First-principles data

r2SCAN+rVV10 run on ThGd2CaAs4 (space group P2/m) finished: shear modulus = 50 GPa, E-modulus = 124 GPa
r2SCAN run on InZn2NaTe4 (space group Pmn2_1) finished: shear modulus = 12 GPa, E-modulus = 32 GPa
r2SCAN+U run on AgCu3O4 (space group P42/m) finished: shear modulus = 37 GPa, E-modulus = 104 GPa
r2SCAN+U run on PbCoGeO4 (space group P21) finished: shear modulus = 23 GPa, E-modulus = 61 GPa
r2SCAN+rVV10 run on Si3As2S3 (space group Imm2) finished: shear modulus = 30 GPa, E-modulus = 73 GPa
r2SCAN+U run on V2IrCrCa4O12 (space group P-1) finished: shear modulus = 95 GPa, E-modulus = 245 GPa
PBEsol run on BeCu6Se2 (space group P-4m2) finished: shear modulus = 45 GPa, E-modulus = 118 GPa
r2SCAN run on Sc5As3Te2 (space group R-3m) finished: shear modulus = 55 GPa, E-modulus = 135 GPa
r2SCAN run on V3Mg3BaTlO12 (space group C2/c) finished: shear modulus = 46 GPa, E-modulus = 119 GPa
r2SCAN run on Cu15Y2Ca (space group P6/mmm) finished: shear modulus = 47 GPa, E-modulus = 125 GPa
r2SCAN run on Mn3W2Si (space group P6_3/mmc) finished: shear modulus = 158 GPa, E-modulus = 391 GPa
r2SCAN run on SnInS2 (space group P4/mmm) finished: shear modulus = 24 GPa, E-modulus = 64 GPa
r2SCAN run on nickel chromate (space group Cmcm) finished: shear modulus = 57 GPa, E-modulus = 140 GPa
r2SCAN+rVV10 run on ZnLu2S4 (space group P-3m1) finished: shear modulus = 35 GPa, E-modulus = 92 GPa
PBEsol run on Sc3SiSe2 (space group Immm) finished: shear modulus = 56 GPa, E-modulus = 138 GPa
r2SCAN run on BeZr4SiB6 (space group Pmm2) finished: shear modulus = 190 GPa, E-modulus = 437 GPa
r2SCAN run on AuZn2InSb8 (space group P21) finished: shear modulus = 21 GPa, E-modulus = 55 GPa
r2SCAN run on K3NaTe2O6 (space group P-3) finished: shear modulus = 16 GPa, E-modulus = 40 GPa
r2SCAN run on Bi2Pb2O7 (space group Cc) finished: shear modulus = 51 GPa, E-modulus = 127 GPa
r2SCAN+U run on AlTi(BO3)2 (space group R-3) finished: shear modulus = 108 GPa, E-modulus = 277 GPa
r2SCAN run on Hf4Cr3Ag2Si3O24 (space group C2) finished: shear modulus = 37 GPa, E-modulus = 96 GPa
r2SCAN run on Na2KPO4 (space group Pmn2_1) finished: shear modulus = 19 GPa, E-modulus = 51 GPa
r2SCAN run on stibiocolumbite (NbSbO4) finished: shear modulus = 43 GPa, E-modulus = 107 GPa
r2SCAN run on IrGaGe (space group C2/m) finished: shear modulus = 61 GPa, E-modulus = 161 GPa
r2SCAN+rVV10 run on cubic pyrochlore bismuth pyrotitanate finished: shear modulus = 83 GPa, E-modulus = 219 GPa
r2SCAN run on indium tantalate (space group I4_1md) finished: shear modulus = 83 GPa, E-modulus = 219 GPa
r2SCAN run on BaGaSnH (space group R3m) finished: shear modulus = 23 GPa, E-modulus = 58 GPa
r2SCAN+rVV10 run on NaCuAl2Te4 (space group C2) finished: shear modulus = 15 GPa, E-modulus = 39 GPa
r2SCAN+U run on Ta3TiCu3O11 (space group R-3c) finished: shear modulus = 48 GPa, E-modulus = 134 GPa
r2SCAN+U+rVV10 run on VSnF8 (space group Pmna) finished: shear modulus = 23 GPa, E-modulus = 55 GPa
r2SCAN run on Be9Ag2S10 (space group P-4m2) finished: shear modulus = 51 GPa, E-modulus = 130 GPa
PBEsol run on BaPdS (space group P213) finished: shear modulus = 16 GPa, E-modulus = 44 GPa